Relaxed structures from a DFT study of these cases:
- the step along [010] on the (100) surface of W (Im-3m); unreconstructed, one layer high, from the vicinal (301) surface with terraces 4.7 Å wide
- the (301) surface of W (Im-3m); unreconstructed, vicinal to (100)

They can include metastable forms, forms that only their symmetry keeps from distorting, and reference structures, such as a clean host or a free molecule. Many lattices were held, and may come from another functional.

A slab (17 W atoms), relaxed in PBEsol:
17
Lattice="3.1565 0 0 1.5782 4.9909 0 0 0 28" pbc="T T F"
W 1.578 0.943 6.216
W 1.578 4.032 7.018
W 3.156 2.012 7.996
W 3.156 4.983 9.025
W 1.578 2.981 10.006
W 3.156 0.995 11.005
W 3.156 3.994 12.004
W 1.578 1.997 13.002
W 0 0 14
W 3.156 2.994 14.998
W 1.578 0.997 15.996
W 1.578 3.995 16.995
W 3.156 2.01 17.994
W 1.578 0.008 18.975
W 1.578 2.979 20.004
W 3.156 0.959 20.982
W 3.157 4.048 21.784

A slab (5 W atoms), relaxed in PBEsol:
5
Lattice="3.1565 0 0 0 3.1565 0 0 0 18.3" pbc="T T F"
W 0 0 6.138
W 1.578 1.578 7.55
W 0 0 9.15
W 1.578 1.578 10.75
W 0 0 12.162

A slab (6 W atoms), relaxed in PBEsol:
6
Lattice="3.1565 0 0 0 3.1565 0 0 0 19.9" pbc="T T F"
W 0 0 6.161
W 1.578 1.578 7.555
W 0 0 9.183
W 1.578 1.578 10.717
W 0 0 12.345
W 1.578 1.578 13.739

A slab (7 W atoms), relaxed in PBEsol:
7
Lattice="3.1565 0 0 0 3.1565 0 0 0 21.5" pbc="T T F"
W 0 0 6.174
W 1.578 1.578 7.577
W 0 0 9.184
W 1.578 1.578 10.75
W 0 0 12.316
W 1.578 1.578 13.923
W 0 0 15.326

A slab (8 W atoms), relaxed in PBEsol:
8
Lattice="3.1565 0 0 0 3.1565 0 0 0 23" pbc="T T F"
W 0 0 6.136
W 1.578 1.578 7.534
W 0 0 9.153
W 1.578 1.578 10.705
W 0 0 12.295
W 1.578 1.578 13.847
W 0 0 15.466
W 1.578 1.578 16.864

A slab (9 W atoms), relaxed in PBEsol:
9
Lattice="3.1565 0 0 0 3.1565 0 0 0 24.6" pbc="T T F"
W 0 0 6.147
W 1.578 1.578 7.544
W 0 0 9.162
W 1.578 1.578 10.724
W 0 0 12.3
W 1.578 1.578 13.876
W 0 0 15.438
W 1.578 1.578 17.056
W 0 0 18.453

A slab (10 W atoms), relaxed in PBEsol:
10
Lattice="3.1565 0 0 0 3.1565 0 0 0 26.2" pbc="T T F"
W 0 0 6.159
W 1.578 1.578 7.557
W 0 0 9.169
W 1.578 1.578 10.735
W 0 0 12.317
W 1.578 1.578 13.883
W 0 0 15.465
W 1.578 1.578 17.031
W 0 0 18.643
W 1.578 1.578 20.041

A slab (11 W atoms), relaxed in PBEsol:
11
Lattice="3.1565 0 0 0 3.1565 0 0 0 27.8" pbc="T T F"
W 0 0 6.17
W 1.578 1.578 7.565
W 0 0 9.181
W 1.578 1.578 10.742
W 0 0 12.326
W 1.578 1.578 13.9
W 0 0 15.474
W 1.578 1.578 17.058
W 0 0 18.619
W 1.578 1.578 20.235
W 0 0 21.63

A slab (12 W atoms), relaxed in PBEsol:
12
Lattice="3.1565 0 0 0 3.1565 0 0 0 29.4" pbc="T T F"
W 0 0 6.183
W 1.578 1.578 7.578
W 0 0 9.192
W 1.578 1.578 10.754
W 0 0 12.333
W 1.578 1.578 13.912
W 0 0 15.488
W 1.578 1.578 17.067
W 0 0 18.646
W 1.578 1.578 20.208
W 0 0 21.822
W 1.578 1.578 23.217

A slab (13 W atoms), relaxed in PBEsol:
13
Lattice="3.1565 0 0 0 3.1565 0 0 0 30.9" pbc="T T F"
W 0 0 6.141
W 1.578 1.578 7.537
W 0 0 9.153
W 1.578 1.578 10.713
W 0 0 12.296
W 1.578 1.578 13.867
W 0 0 15.45
W 1.578 1.578 17.033
W 0 0 18.604
W 1.578 1.578 20.187
W 0 0 21.747
W 1.578 1.578 23.363
W 0 0 24.759

A slab (14 W atoms), relaxed in PBEsol:
14
Lattice="3.1565 0 0 0 3.1565 0 0 0 32.5" pbc="T T F"
W 0 0 6.153
W 1.578 1.578 7.55
W 0 0 9.164
W 1.578 1.578 10.727
W 0 0 12.305
W 1.578 1.578 13.881
W 0 0 15.455
W 1.578 1.578 17.045
W 0 0 18.619
W 1.578 1.578 20.195
W 0 0 21.773
W 1.578 1.578 23.336
W 0 0 24.95
W 1.578 1.578 26.347

A slab (15 W atoms), relaxed in PBEsol:
15
Lattice="3.1565 0 0 0 3.1565 0 0 0 34.1" pbc="T T F"
W 0 0 6.164
W 1.578 1.578 7.56
W 0 0 9.177
W 1.578 1.578 10.737
W 0 0 12.319
W 1.578 1.578 13.89
W 0 0 15.469
W 1.578 1.578 17.05
W 0 0 18.631
W 1.578 1.578 20.21
W 0 0 21.781
W 1.578 1.578 23.363
W 0 0 24.923
W 1.578 1.578 26.54
W 0 0 27.936

A slab (16 W atoms), relaxed in PBEsol:
16
Lattice="3.1565 0 0 0 3.1565 0 0 0 35.7" pbc="T T F"
W 0 0 6.174
W 1.578 1.578 7.571
W 0 0 9.185
W 1.578 1.578 10.749
W 0 0 12.327
W 1.578 1.578 13.903
W 0 0 15.478
W 1.578 1.578 17.064
W 0 0 18.636
W 1.578 1.578 20.222
W 0 0 21.797
W 1.578 1.578 23.373
W 0 0 24.951
W 1.578 1.578 26.515
W 0 0 28.129
W 1.578 1.578 29.526
